Compound  Case  Functional  Remark  Relaxed xenon depth below the host's highest atom, negative above it, for the atom that stays [Å]  Distance from the Xe that stays to the nearest Si atom (after relaxing) [Å]  Number of slab bonds broken and not re-formed between the remaining atoms after relaxation  Count of newly formed bonds among the remaining slab atoms after relaxation
(2×1)-reconstructed silicon (100) surface with one hydrogen atom bonded to each dimer atom  one impact of a neutral 25 eV Xe atom, incident at 0° to the surface normal, trajectory 1.92 Å and 0.14 Å from two Si atoms at depths of 1.2 Å and 2.5 Å below the top respectively, 0 K slab  r²SCAN molecular dynamics  not checked against measurements; not converged with the k-mesh; one trajectory, not a mean  2.7  2.65  5  6